* GaB2As3 (P3m1), Si substituting for B (site 1 of 2), 1 in 8: LDA (remark: doubtful) net μ_spin per cell 0.212 μ_B, highest spin magnetic moment among all atomic sites 0.011 μ_B
* Hf₂S₃Se (Cm), 2D form, 1-layer-thick film: PBE+D3(BJ) CBM effective mass 0.38 m_e
* W2Mo5, (0001) film, about 13 Å thick ({111} on the underlying cubic axes), with Nb for the outermost Mo: PBE D(E) averaged from about 0.2 eV below to about 0.2 eV above E_F 0.867 states/eV per atom
* Ga₅AlN₆ (P31m), (101̄0)-oriented surface, t_film = 4.8 Å: PBE surface energy 1.74 J/m²